Calculated properties

* gas-phase reaction SiBr2 → SiBr + Br: a collision-limit estimate on r²SCAN-D4//PBE0-D3(BJ) (remark: not checked against measurements) log10 of the upper-bound first-order rate constant (s⁻¹) in the high-pressure limit at 200 °C -24.0, log10 of the upper-bound first-order rate constant (s⁻¹) in the high-pressure limit at 300 °C -17.0, log10 of the upper-bound first-order rate constant (s⁻¹) in the high-pressure limit at 400 °C -12.1
* lutetium–iridium neutral-atom pair in isolation, lowest electronic state found, relative to the separated-atom limit: scalar-relativistic LDA (remark: not checked against measurements) interaction potential at an internuclear distance of 0.45 Å 7230.7 eV, interaction potential at an internuclear distance of 0.5 Å 5079.9 eV, interaction potential at an internuclear distance of 0.6 Å 2568.4 eV, interaction potential at an internuclear distance of 0.7 Å 1381.4 eV, interaction potential at an internuclear distance of 0.8 Å 776.7 eV, interaction potential at an internuclear distance of 0.9 Å 446.8 eV
* H-terminated InP(001)-(2×2), reaction H* → H(g) (desorption of a radical) at a surface P atom, each dimer carrying one hydrogen atom, supercell area 1.39 nm²: r²SCAN+rVV10 (remark: not checked against measurements) desorption energy (E_des) 3.32 eV
* sodium–nickel neutral-atom pair in isolation, lowest electronic state found, relative to the separated-atom limit: scalar-relativistic CCSD(T) (remark: not checked against measurements) interaction potential at an internuclear distance of 1.8 Å 0.513 eV, interaction potential at an internuclear distance of 2 Å -0.650 eV, interaction potential at an internuclear distance of 2.2 Å -1.212 eV
* dissociative (e,2e) reaction of gas-phase WOI leading to neutral WO and the I⁺ ion: CCSD(T)//ωB97X-D3(BJ) (remark: not checked against measurements; some of this molecule's thresholds have a large triples correction; includes a large, rough spin-orbit shift; a ground state's spin is unsure) reaction threshold energy from thermochemistry at 0 K 13.21 eV
* amorphous In-Ga-Zn oxide (In:Ga:Zn = 1:3:6), Zn atom (bonded to 4 O; 2.63 Å from the defect) at interstitial H (charge -1; as H on metal; nearest metals Ga at 1.6 Å, Ga at 2.3 Å, Zn at 2.6 Å, Zn at 3.1 Å and Zn at 3.3 Å): LAK on r²SCAN geometries (remark: such values missed their lab check; a learned potential made the glass; usually not the lowest form at this charge) ⁶⁷Zn C_Q -17.4 MHz
* tetragonal titanium trialuminide (space group I4/mmm), O at a vacancy trap on the Ti sublattice, O neighboring 3 Al and 1 Ti, vacancy creation included, reference states: O₂(g) for added O, elemental titanium for removed Ti: PBEsol on rescaled r²SCAN geometries (remark: not checked against measurements) solution energy E_sol excluding zero-point energy -0.65 eV, ZPE-corrected solution energy (ZPE from r2SCAN) -0.62 eV
* reaction Rh(acac)(CO)2(g) + 19/4 O2(g) → Rh(s) + 3 CO2(g) + 4 CO(g) + 7/2 H2O(g), acac: acetylacetonate: RPBE//rev-vdW-DF2 (remark: this method missed its lab check, putting depositions too far uphill) reaction energy (electronic) -15.90 eV, ΔG_rxn (200 °C, each gas at 1 bar) -19.31 eV, ΔG_rxn (300 °C, each gas at 1 bar) -19.99 eV, ΔG_rxn (400 °C, each gas at 1 bar) -20.65 eV
* gadolinium-doped wurtzite AlN (16.7% of cation sites), (0001) epitaxial film, 0% biaxial strain, alloy modeled by one Al₄₀Gd₈N₄₈ SQS: LDA (remark: the same calculation in r2SCAN+rVV10 missed its lab check) thickness-mode electromechanical coupling coefficient kt² 9.3 %
* unsupported (101) nanosheet comprising 5 cationic layers of t-HfO₂ (P42/nmc), surface cell repeated 1 by 2, nothing adsorbed, indexed using cell edges of 3.6, 3.6 and 5.2 Å: r²SCAN+rVV10 (remark: not checked against measurements; it may have no barrier to the lower form; only metastable) layer-averaged bond length for cation layer 1 (layer 1 outermost, both faces averaged) 2.126 Å, layer-averaged bond length for cation layer 2 (layer 1 outermost, both faces averaged) 2.141 Å, layer-averaged bond length for cation layer 3 (layer 1 outermost, both faces averaged) 2.144 Å
* a-SiO₂ slab with 4.1 surface OH per nm², GeCl4 adsorbed, surface cell area 1.45 nm²: transition-state theory on r²SCAN+rVV10 (remark: not checked against measurements; one patch of a glass that a learned potential made; the reference surface relaxed to a lower form; the slab has a lower form) Arrhenius activation energy for molecular desorption (250 °C) 0.50 eV, log10 of the pre-exponential factor for molecular desorption in s⁻¹ at 250 °C 15.9, log10 of the rate coefficient for molecular desorption in s⁻¹ at 150 °C 10.0, log10 of the rate coefficient for molecular desorption in s⁻¹ at 250 °C 11.1, log10 of the rate coefficient for molecular desorption in s⁻¹ at 350 °C 11.9, log10 of the rate coefficient for molecular desorption in s⁻¹ at 450 °C 12.4
* gas-phase reaction AlH2(EtCp) → AlH2 + EtCp: PBE0-D3(BJ) (remark: not checked against measurements) molar reaction enthalpy at 298 K 327.2 kJ mol⁻¹, ΔS_rxn (298 K, 1 bar) 171 J/(mol K)